First-principles data

solid Al2Co(acac)4(OiPr)4, molecular crystal, space group C2/c, Z = 2 in the primitive cell by PBE0-D4//rev-vdW-DF2 (remark: the same calculation in rev-vdW-DF2 missed its lab check on differences between like compounds) -> static sublimation energy (no vibrations) 161.0 kJ/mol, sublimation enthalpy at 298 K (estimated as the static energy minus 2RT) 156.0 kJ/mol, D4 dispersion part of the static sublimation energy 198.2 kJ/mol
solid Ce(dmap)4, molecular crystal, space group P6122, 6 formula units per primitive cell by r2SCAN-D4//rev-vdW-DF2 (remark: the same calculation in rev-vdW-DF2 missed its lab check on differences between like compounds) -> static sublimation energy (no vibrations) 115.8 kJ/mol, sublimation enthalpy at 298 K (estimated as the static energy minus 2RT) 110.8 kJ/mol, D4 dispersion part of the static sublimation energy 85.4 kJ/mol